DFT results

Within r2SCAN, an O atom (bonded to 1 In, 1 Ga and 1 Zn; 2.48 Å from the defect) at an O vacancy holding one H (charge -1; as H on metal; the missing O was bonded to 3 In and 1 Ga; nearest metals In at 1.8 Å, Ga at 1.9 Å, In at 2.4 Å, In at 2.8 Å and In at 3.4 Å) in a-In–Ga–Zn–O with cation ratio In:Ga:Zn = 10:1:1 (remark: such values missed their lab check; a learned potential made the glass; it may ionize in a larger cell; metals trap two of the electrons, and in HSE06 such forms are almost never as stable as charge +1) is found to have a quadrupole coupling C_Q of ¹⁷O of 4.03 MHz and a field-gradient asymmetry η of 0.69.
The ligand transfer F* + AlCl(CH3)2 → Cl* + AlF(CH3)2, which hands Cl to a top Hf atom (originally bonded to 6 F) on HfF4(100) (1.52 nm² cell) was studied in r²SCAN+rVV10 (remark: not checked against measurements), where its energy of the most strongly bound state found (relative to the separated reactants) equals -2.04 eV and its reaction energy (from the most strongly bound state found to the separated products) equals 2.06 eV.
Within r²SCAN+rVV10, Mg/Mo co-substituted Pca2₁ HfO2 (Mg on 6.25% of cation sites, Mo on 6.25% of cation sites) (stress-free, one quasi-random Hf28Mg2Mo2O64 cell, uniform polarization reversal with oxygen crossing the cation planes, through Pbcm) is found to have a mean travel of the anions relative to the cations of 0.704 Å and an effective charge of an anion over its travel of -2.01 e.
the reaction Rh(cyclo[CCH2CH2CHCHCH2CH2CH])(acac)* → Rh(acac)* + cyclo[CCH2CH2CHCHCH2CH2CH]* on Rh(211) (acac: acetylacetonate) was studied in harmonic transition-state theory on rev-vdW-DF2 (remark: this method missed its lab check on barriers), where its log10 of the backward rate constant in s⁻¹ (300 °C, per site at unit coverages) equals 8.8.
Within PBEsol ΔSCF on r²SCAN+rVV10 geometries, a C atom (bonded to 3 H and S) of intact adsorbed MeSH on bare monoclinic ZrO2(-111) (coverage 0.75 per nm²) (remark: its lab check passed, but had no case like this; at best metastable, as a reacted form is lower) is found to have a core-level C 1s binding energy (from the vacuum level of the adsorbate-free surface, calibrated to one measured line) of 290.80 eV.
Within r2SCAN, cubic zirconium nitride (ZrN) (Fm-3m) (in shear on (110) along [1-10], other stresses relaxed) (remark: not checked against measurements; approximate; only a few wavevectors were tested) is found to have a true stress at the first instability (by a soft phonon) of 22.5 GPa and an engineering shear strain at the first instability of 12.0 %.
oxygen vacancy (V_O) close to the interface between amorphous La2O3 and amorphous SiO2 (4.9 Å into the amorphous La2O3 from interface 1, at a site bonded to 4 La) was studied in HISS (remark: one site in one model; includes a wider rearrangement of the stack; not converged with the cell's size; a lower structure may be missing; the same calculation in HSE06 missed its lab check), where its transition level above valence band of amorphous La2O3 (+2/+1) equals 4.21 eV.
Within r²SCAN+rVV10, the band of the O-H stretch of weakly hydrogen-bonded OH bonded to Ga (one mode per cell) at the reacting site before the step O-H* + SiH3(NiPr2) → O-SiH3* + HNiPr2 on amorphous InGaZnO4 surface carrying 6.9 × 10¹⁴ OH/cm² (1.2 nm² cell) (remark: one small patch, and a learned potential made the glass) is found to have a mean length of the stretching bonds of 0.969 Å, a Cartesian force constant between the bond's two atoms (along the bond) of 47.1 eV/Å² and a hydrogen-bond length from H to O of 2.21 Å.
polar orthorhombic (Pca21) Hf0.5Zr0.5O2 with Er on 6.25% of the cation sites and compensating vacancies on 1.56% of the O sites (clamped to the polar phase's (001) plane at +2% biaxial strain, in its own lowest orientation, one quasi-random Hf15Zr15Er2O63 cell) was studied in r²SCAN+rVV10, where its effective coordination number of O equals 3.3 and its mean bond length of O equals 2.148 Å.
An In atom (bonded to 5 O; 3.01 Å from the defect) at an O vacancy (charge 0; the missing O was bonded to 2 In and 1 Ga; nearest metals Ga at 1.7 Å, In at 1.9 Å, In at 2.4 Å, In at 3.0 Å and Ga at 3.1 Å) in a-InGaO (In:Ga = 2:1) was studied in HSE06 on r²SCAN geometries (remark: such values missed their lab check, which had only other elements; a learned potential made the glass; the sign means little, as η is near 1), where its quadrupole coupling C_Q of ¹¹⁵In equals -220 MHz.
the reaction Ir(CH2CHCH2)3* → Ir(CH2CHCH2)2* + CH2CHCH2* on Ir(111) precovered with 3.1 CH2CHCH2 per nm² (1.61 nm² cell) was studied in RPBE//rev-vdW-DF2 (remark: any barrier to entering the layer is left out), where its energy of the transition state relative to the gas-phase reactant equals 2.19 eV.
Within HSE06 ΔSCF on r²SCAN geometries, Ta on Ti's site in tetragonal SrTiO3 (I4/mcm) (charge +1, atom: O with 1 Ta at 1.97 Å, 1 Ti at 2.00 Å and 4 Sr at 2.67 to 2.94 Å, 2.0 Å from the defect) (remark: such values missed their lab check) is found to have a core-level O 1s binding-energy shift (relative to the same site in the perfect crystal) of 0.40 eV and a core-level O 1s binding-energy shift (relative to the mean over O's sites in the perfect crystal) of 0.40 eV.
CHNH2* dissociating to CNH2* + H* on Al/Cu-terminated η2-CuAl(001) (b < c < a) was studied in rev-vdW-DF2, where its C-H distance in the transition state (breaking bond) equals 1.74 Å, its magnitude of the transition state's imaginary frequency (rigid slab) equals 722 cm-1, its net Bader charge on the adsorbate in the transition state equals -1.43 e and its zero-point correction to the forward barrier equals -0.20 eV.
Within r2SCAN, interstitial S in TaN (P-62m) (another low site, S takes a site of N and pushes that atom out, S next to 5 Ta and 3 N, host N displaced off the lattice sites, 0.20 Å from the nearest ideal N site) is found to have a Bader charge of S of -1.22 e and a Bader volume of S of 14.8 Å³.
Within HSE06 (partly with r²SCAN force constants) + T-matrix and Boltzmann transport, Hf_Mg in rocksalt MgO (charge +1, 1 unpaired electron, no free-carrier scattering) (remark: the same calculation in r2SCAN missed its lab check on dopants that give free carriers; the defect's scattering is probably a little low; leaves out scattering by the defect's spin or reorientation) is found to have a lattice thermal conductivity at 300 K (1e17 defects/cm³) of 54.8 W/(m K), a lattice thermal conductivity at 300 K (1e18 defects/cm³) of 54.3 W/(m K), a lattice thermal conductivity at 300 K (1e19 defects/cm³) of 50.5 W/(m K), a lattice thermal conductivity at 300 K (1e20 defects/cm³) of 34.5 W/(m K) and a lattice thermal conductivity at 300 K (1e21 defects/cm³) of 12.5 W/(m K).
Within HSE06-D3(BJ)//r²SCAN+rVV10, the reaction Cu* + Cl* + CH3CN(g) → Cu vacancy + CuCl(CH3CN)(g) at a top Cu atom (originally bonded to 3 Cl) on CuCl(110) (1.60 nm² cell) (remark: not checked against measurements; the whole slab distorted, so it may not be the real surface) is found to have an overall reaction energy per atom removed of 1.12 eV.